First-principles data

## IGZO [R3m]
MACE-MPA-0 (machine-learned potential) results
volume per atom: 12.2 Å³ per atom

## Ag2Au3In5 [Pm]
PET-MAD-S 1.6 (machine-learned potential) results
volume per atom: 21.7 Å³ per atom

## ordered Ba0.5Sr0.5HfO3 [P4/mmm]
PBE results
volume per atom: 14.6 Å³ per atom

## KYF2I2 [R3m]
PET-MAD-S 1.6+D3(BJ) (machine-learned potential) results
volume per atom: 26.8 Å³ per atom